Simulation summary

orthorhombic TiGeSi(100) surface (space group Fdd2, #43), film thickness 3.7 Å / r²SCAN / nearest-neighbor distance averaged over all atoms 2.480 Å / distance between the top and bottom atomic planes of the slab 2.814 Å / shortest interatomic contact 2.451 Å
fluorite-type Al$_{2}$Cu(110) surface, film thickness 4.1 Å / GGA-PBE / nearest-neighbor distance averaged over all atoms 2.492 Å / distance between the top and bottom atomic planes of the slab 2.136 Å / shortest interatomic contact 2.492 Å
ZrO$_{2}$ (zirconia), (100) surface slab, approx. thickness 10 Å, S instead of the outermost O / GGA-PBEsol / nearest-neighbor distance averaged over all atoms 2.108 Å / thickness excluding van der Waals radii 10.96 Å / separation between a replacement atom and the closest atom in the rest of the thin film 2.419 Å
matlockite (PbFCl) (space group P4/nmm), (100) surface, 8.1 Å film / GGA-PBEsol / nearest-neighbor distance averaged over all atoms 2.522 Å / distance between the top and bottom atomic planes of the slab 6.235 Å / shortest interatomic contact 2.289 Å
rhombohedral ordered PbSe$_{0.8}$Te$_{0.2}$(11-20) surface (space group R-3m, #166), film thickness 8.7 Å / GGA-PBEsol / nearest-neighbor distance averaged over all atoms 2.876 Å / distance between the top and bottom atomic planes of the slab 7.011 Å / shortest interatomic contact 2.850 Å
orthorhombic ordered MoS$_{1.5}$Se$_{0.5}$ (space group Pmn2$_{1}$, #31), atomically thin sheet, 1L / PBE+D3(BJ) / nearest-neighbor distance averaged over all atoms 2.421 Å / thickness excluding van der Waals radii 3.294 Å / length of lattice vector a 3.184 Å / b 5.510 Å
orthorhombic platinum silicide(100) surface (space group Pnma, #62), film thickness 5.6 Å / GGA-PBEsol / nearest-neighbor distance averaged over all atoms 2.377 Å / distance between the top and bottom atomic planes of the slab 4.537 Å / shortest interatomic contact 2.363 Å
B33 ZrNi(110) surface, film thickness 12.5 Å / GGA-PBE / nearest-neighbor distance averaged over all atoms 2.608 Å / distance between the top and bottom atomic planes of the slab 11.26 Å / shortest interatomic contact 2.545 Å
FeB (iron monoboride), (001) surface slab, approx. thickness 7 Å, Ga instead of the outermost B / GGA-PBEsol / nearest-neighbor distance averaged over all atoms 2.027 Å / thickness excluding van der Waals radii 7.544 Å / separation between a replacement atom and the closest atom in the rest of the thin film 2.319 Å
rhombohedral LiFe$_{6}$Ge$_{4}$(0001) surface (space group R-3m, #166), film thickness 12.8 Å / GGA-PBEsol / nearest-neighbor distance averaged over all atoms 2.433 Å / distance between the top and bottom atomic planes of the slab 11.52 Å / shortest interatomic contact 2.416 Å
CuAl2-type AgIn$_{2}$(101) surface, film thickness 6.7 Å / GGA-PBE / nearest-neighbor distance averaged over all atoms 2.888 Å / distance between the top and bottom atomic planes of the slab 5.325 Å / shortest interatomic contact 2.861 Å
monoclinic AlSe (aluminum monoselenide) (space group C2/m, #12), atomically thin sheet, thickness of 2 layers / r2SCAN+D3(BJ) / nearest-neighbor distance averaged over all atoms 2.448 Å / thickness excluding van der Waals radii 8.837 Å / average layer spacing d$_{avg}$ 5.667 Å
CrAu4 (space group I4/m), (110) surface, 4.6 Å film / GGA-PBE / nearest-neighbor distance averaged over all atoms 2.769 Å / distance between the top and bottom atomic planes of the slab 3.334 Å / shortest interatomic contact 2.753 Å
ZrTiSi2, (010) film, about 14 Å thick (on the ordered crystal's own axes), with Ta for the outermost Zr / GGA-PBE / nearest-neighbor distance averaged over all atoms 2.518 Å / thickness excluding van der Waals radii 11.33 Å / separation between a replacement atom and the closest atom in the rest of the thin film 2.517 Å
Pd2In3 (space group P-3m1), (10-10) surface, 8.0 Å film / GGA-PBE / nearest-neighbor distance averaged over all atoms 2.734 Å / distance between the top and bottom atomic planes of the slab 6.675 Å / shortest interatomic contact 2.653 Å
cubic TeS$_{3}$(111) surface (space group Im-3m, #229), film thickness 6.4 Å / GGA-PBE / nearest-neighbor distance averaged over all atoms 2.372 Å / distance between the top and bottom atomic planes of the slab 4.933 Å / shortest interatomic contact 2.266 Å
B20 nickel monosilicide(001) surface (space group P2$_{1}$3, #198), film thickness 6.7 Å / r²SCAN / nearest-neighbor distance averaged over all atoms 2.297 Å / distance between the top and bottom atomic planes of the slab 5.291 Å / shortest interatomic contact 2.266 Å
trigonal InGaPAs(11-20) surface (space group P3m1, #156), film thickness 4.1 Å / GGA-PBEsol / nearest-neighbor distance averaged over all atoms 2.375 Å / distance between the top and bottom atomic planes of the slab 2.871 Å / shortest interatomic contact 2.292 Å
orthorhombic ordered Zr$_{0.5}$Ti$_{0.5}$Si$_{2}$(110) surface (space group F222, #22), film thickness 4.3 Å / GGA-PBE / nearest-neighbor distance averaged over all atoms 2.476 Å / distance between the top and bottom atomic planes of the slab 3.067 Å / shortest interatomic contact 2.397 Å
zincblende indium antimonide(110) surface (space group F-43m, #216), film thickness 18.8 Å / GGA-PBE / nearest-neighbor distance averaged over all atoms 2.863 Å / distance between the top and bottom atomic planes of the slab 17.00 Å / shortest interatomic contact 2.845 Å
orthorhombic Ge$_{2}$N$_{2}$O(110) surface (space group Cmc2$_{1}$, #36), film thickness 4.9 Å / GGA-PBEsol / nearest-neighbor distance averaged over all atoms 1.776 Å / distance between the top and bottom atomic planes of the slab 3.281 Å / shortest interatomic contact 1.753 Å
orthorhombic strontium stannate(100) surface (space group Pnma, #62), film thickness 5.8 Å / GGA-PBE / nearest-neighbor distance averaged over all atoms 2.111 Å / distance between the top and bottom atomic planes of the slab 4.938 Å / shortest interatomic contact 1.967 Å
rhombohedral ordered Mg$_{0.5}$Cd$_{0.5}$Te(11-20) surface (space group R3m, #160), film thickness 9.3 Å / GGA-PBE / nearest-neighbor distance averaged over all atoms 2.784 Å / distance between the top and bottom atomic planes of the slab 7.488 Å / shortest interatomic contact 2.761 Å
monoclinic Sn$_{4}$Ge$_{3}$(001) surface (space group C2/m, #12), film thickness 12.3 Å / GGA-PBE / nearest-neighbor distance averaged over all atoms 2.874 Å / distance between the top and bottom atomic planes of the slab 9.994 Å / shortest interatomic contact 2.783 Å